{"formula": "bcc iron(111)", "case": "8.1 Å thick", "xc": "DFT-PBE", "remark": "doubtful: it includes the strain energy of another functional's geometry", "surface energy per unit area [J m⁻²]": 2.79, "experiment": "Fe (Im-3m): mean surface energy 1.95 J/m²"}
{"formula": "GeSi2(001)", "sg": "No. 15", "case": "d_slab = 6.5 Å, hydrogen termination", "xc": "AM05", "EA [eV]": 3.42}
{"formula": "SrCu2As2", "sg": "I4/mmm", "case": "(101) surface, 7.7 Å film", "xc": "PET-MAD-S 1.6 (machine-learned potential)", "surface energy per unit area [J m⁻²]": 0.73}
{"formula": "ZrTaNbGa9", "sg": "Cm", "xc": "DFT-PBEsol", "mean nearest-neighbour (NN) distance of tantalum for a coordination number of 12 [Å]": 2.833, "mean nearest-neighbour (NN) distance of niobium for a coordination number of 12 [Å]": 2.832}
{"formula": "As2Cs2Si", "sg": "No. 72", "case": "neutral missing cesium atom, 30-atom cell, chemical potentials of the pure elements", "xc": "DFT-PBEsol", "defect formation enthalpy ΔHf [eV]": 1.78}
{"formula": "BaRh2AsP", "sg": "I4mm", "xc": "DFT-PBEsol", "theoretical E_gap [eV]": 0.00}
{"formula": "boron nitride (BN)", "case": "(10-10) thin film, roughly 9 angstroms thick", "xc": "PBE0@PBE", "theoretical Eg (direct) [eV]": 6.994}
{"formula": "PtS4Sn", "sg": "No. 164", "case": "antimony at the tin position, +2% (0001) epitaxial strain, dopant fraction 1/4", "xc": "PET-OMAD-S+D3(BJ) (machine-learned potential)", "remark": "doubtful: it relaxed to a cell whose proportions differ from the given one's by over 8%", "ΔE_sub [eV]": 0.93}
{"formula": "CoMnNi2(110)", "sg": "No. 47", "case": "6.2 Å thick", "xc": "DFT-PBE", "remark": "doubtful", "surface energy per unit area [J m⁻²]": 1.92}
{"formula": "PtRu2", "sg": "No. 155", "case": "nickel at the platinum position, x_Ni = 12.5%", "xc": "revTPSS", "electronic DOS in a window of about ±0.4 eV centered on the Fermi energy [states/eV per atom]": 1.125}
{"formula": "SnGeS2Se2", "sg": "Cm", "case": "sheet, 2 layers", "xc": "revPBE+D3(BJ)", "EA [eV]": 5.62}
{"formula": "ordered Ge0.5Si2.5N4", "sg": "No. 6", "case": "neutral missing nitrogen atom (site 3 of 8), 28-atom cell, chemical potentials of the pure elements", "xc": "MACE-MPA-0 (machine-learned potential)", "defect formation enthalpy ΔHf [eV]": 3.73}
{"formula": "CInTi2 MAX phase", "case": "neutral missing carbon atom, 32-atom cell, chemical potentials of the pure elements", "xc": "PET-OMAD-S (machine-learned potential)", "defect formation enthalpy ΔHf [eV]": 3.30}
{"formula": "AlCu", "sg": "P4/mmm", "case": "neutral Al vacancy, 32-atom cell", "xc": "DFT-PBEsol", "electronic DOS in a window of about ±0.4 eV centered on the Fermi energy [states/eV per atom]": 0.280}
{"formula": "cotunnite-type barium chloride", "case": "lanthanum at the barium position, x_La = 12.5%", "xc": "DFT-PBEsol", "theoretical max. energy gap near EF [eV]": 4.218, "theoretical E_gap (HOMO-LUMO) [eV]": 0.046}
{"formula": "ordered ZnSe0.2Te0.8", "sg": "No. 44", "xc": "PET-OMat-S (machine-learned potential)", "arithmetic mean of the Voigt and Reuss shear moduli [GPa]": 21.55, "E_Hill [GPa]": 55.59, "νH": 0.290, "polycrystalline longitudinal sound velocity [km/s]": 3.681, "vt (polycrystal) [km/s]": 2.003, "θD from elastic constants [K]": 218.2}